First-principles data

Compound	System	Theory	Remark	Molecular adsorption energy (negative if bound) [eV]
non-crystalline SiO2 with 4.1 surface OH groups per square nanometer	dicobalt hexacarbonyl tert-butylacetylene adsorbed on a full inhibitor layer of (dimethylamino)trimethylsilane (bound by SiMe3(NMe2) + H* → SiC3H9* + C2H7N; 2.8 per nm²), less one molecule per cell,, 1.45 nm² cell	rev-vdW-DF2//r²SCAN+rVV10	not checked against measurements; one patch of a glass that a learned potential made; the slab has a lower form	-0.79
non-crystalline HfO2 with 6.7 surface OH groups per square nanometer	HfCl4 adsorbed on a full inhibitor layer of 1-hexyne (bound by BuCCH + OH* → C6H9* + H2O; 5.0 per nm²), 1.19 nm² cell	rev-vdW-DF2//r²SCAN+rVV10	not checked against measurements; one patch of a glass that a learned potential made	-0.37
non-crystalline Al2O3 with 7.2 surface OH groups per square nanometer	bis(acetylacetonato)dioxomolybdenum adsorbed, 2.22 nm² cell	r²SCAN+rVV10	not checked against measurements; includes a surface proton's move; one patch of a glass that a learned potential made; the slab has a lower form	-2.11
amorphous MoO3 with an OH density of 4.1 nm⁻², as a model of native Mo oxide	tricarbonyl(trimethylenemethane)ruthenium adsorbed on a full inhibitor layer of butylphosphonic acid (bound by BuPO3H2 + OH* → PC4H10O3* + H2O; 3.4 per nm²), less one molecule per cell,, 1.46 nm² cell	optB88-vdW//r²SCAN+rVV10	not checked against measurements; a structure isn't fully relaxed; one patch of a glass that a learned potential made; the reference layer relaxed to a lower form	-0.88
bare TaN(100) (cubic, distorted)	MoOF4 adsorbed, 1.54 nm² cell	optB88-vdW//r²SCAN+rVV10	not checked against measurements; a structure isn't fully relaxed; its electronic state is in doubt; the ideal slab's distortion is peculiar to this cell	-5.80
bare Ru(0001)	bis(ethylcyclopentadienyl)ruthenium adsorbed on a full inhibitor layer of benzenethiol (bound by PhSH → C6H5S* + ½ H2; 1.9 per nm²), 1.57 nm² cell	r²SCAN+rVV10	not checked against measurements	-0.81
hydroxylated monoclinic ZrO2(-111), with 4.5 bridging OH per nm², carrying the product of Ru(acac)2(CO)2 → Ru(acac)(CO)2* + acac*	H2 adsorbed, 1.33 nm² cell	HSE06-D3(BJ)//r²SCAN+rVV10	not checked against measurements; the precursor's own reaction is doubtful	-0.11
Si(100)-(2×1):OH,H (one pair per dimer, OH confined to one side of the dimer row)	methoxo(methyl)bis(methylcyclopentadienyl)hafnium adsorbed, 1.18 nm² cell	rev-vdW-DF2//r²SCAN+rVV10	not checked against measurements	-0.96
clean tungsten (110) surface	tetrakis(dimethylamido)hafnium adsorbed on a full inhibitor layer of dichlorodimethylsilane (bound by SiMe2Cl2 → SiC2H6* + 2 Cl*; 2.0 per nm²), less one molecule per cell,, 1.48 nm² cell	rev-vdW-DF2//r²SCAN+rVV10	not checked against measurements	-0.86
(110)-oriented Mo with a (2×1) superstructure of O in threefold hollows (one O per two surface Mo atoms)	HfCl4 adsorbed on a full inhibitor layer of (dimethylamino)trimethylsilane (bound by SiMe3(NMe2) → SiC3H9* + C2H6N*; 1.1 per nm²), 1.82 nm² cell	r²SCAN+rVV10	not checked against measurements	-1.40
clean TiN(100) surface	MoCl5 adsorbed on a full inhibitor layer of pentanenitrile (bound by BuCN → C5H8N* + ½ H2; 2.8 per nm²), 1.78 nm² cell	rev-vdW-DF2//r²SCAN+rVV10	not checked against measurements	-2.89
OH-terminated wz-CoO(0001), 5.7 bridge-bonded OH per nm², a model for cobalt's native oxide	MoCl5 adsorbed on a full inhibitor layer of aniline (bound by aniline + OH* → C6H6N* + H2O; 3.6 per nm²), less one molecule per cell,, 1.40 nm² cell	optB88-vdW//r²SCAN+rVV10	not checked against measurements; includes a rearrangement of the surface; the reference layer relaxed to a lower form; this method nearly closes the oxide's gap	-2.41
clean copper (111) surface	bis(ethylcyclopentadienyl)ruthenium adsorbed on a full inhibitor layer of thiophene (bound by thiophene → C4H3S* + ½ H2; 4.7 per nm²), less one molecule per cell,, 1.48 nm² cell	rev-vdW-DF2//r²SCAN+rVV10	not checked against measurements	-0.82
hydroxylated w-ZnO(0001) with 5.6 bridging OH nm⁻²	MoCl5 adsorbed on a full inhibitor layer of (dimethylamino)trimethylsilane (bound by SiMe3(NMe2) + H* → SiC3H9* + C2H7N; 2.8 per nm²), less one molecule per cell,, 1.44 nm² cell	optB88-vdW//r²SCAN+rVV10	not checked against measurements; includes a rearrangement of the surface; the polar slab has an unscreened field	-3.84
Cu2O(100) surface bearing 5.6 bridging OH groups per nm², representing the native oxide of copper	H2O adsorbed on a full inhibitor layer of ethanol (bound by EtOH + OH* → C2H5O* + H2O; 5.6 per nm²), 1.43 nm² cell	rev-vdW-DF2//r²SCAN+rVV10	r2SCAN+rVV10 missed its lab check on layers' densities and losses	-0.09
amorphous-like RuO2 layer on Ru(0001) with 3.8 surface OH per nm² (modelling Ru's native oxide)	H2 adsorbed on a full inhibitor layer of bis(dimethylamino)dimethylsilane (bound by SiMe2(NMe2)2 + H* → SiC4H12N* + C2H7N; 1.9 per nm²), 1.57 nm² cell	optB88-vdW//r²SCAN+rVV10	r2SCAN+rVV10 missed its lab check on layers' densities and losses; its electronic state is in doubt; one patch of a glass that a learned potential made; the reference surface relaxed to a lower form	-0.09
clean TiC(100) surface	tetrakis(dimethylamido)hafnium adsorbed on a full inhibitor layer of butanethiol (bound by BuSH → C4H9S* + H*; 2.5 per nm²), 1.21 nm² cell	optB88-vdW//r²SCAN+rVV10	not checked against measurements	-1.19
bare NiSi(010), in the setting Pnma, whose b is the shortest axis	bis(ethylcyclopentadienyl)ruthenium adsorbed on a full inhibitor layer of butanethiol (bound by BuSH → C4H9S* + H*; 4.4 per nm²), 1.13 nm² cell	r²SCAN+rVV10	not checked against measurements; the slab has a lower form	-0.83
a-WO3 (4.1 OH nm⁻²), modelling the native oxide of tungsten, bearing the surface product of O-H* + MoOCl4 → O-MoOCl3* + HCl	H2 adsorbed, 1.46 nm² cell	ωB97M-V//r²SCAN+rVV10	not checked against measurements; one patch of a glass that a learned potential made; the precursor's own reaction is doubtful; the reference surface relaxed to a lower form	-0.13
bare C54 TiSi2(001) surface	H2O adsorbed on a full inhibitor layer of pyridine (bound by pyridine → C5H4N* + H*; 3.8 per nm²), 1.57 nm² cell	optB88-vdW//r²SCAN+rVV10	r2SCAN+rVV10 missed its lab check on layers' densities and losses; the slab has a lower form	-0.40
clean platinum (111) surface	tricarbonyl(trimethylenemethane)ruthenium adsorbed on a full inhibitor layer of butanal (bound by butanal → C4H7O* + ½ H2; 5.4 per nm²), 1.67 nm² cell	optB88-vdW//r²SCAN+rVV10	not checked against measurements; the reference layer relaxed to a lower form	-0.53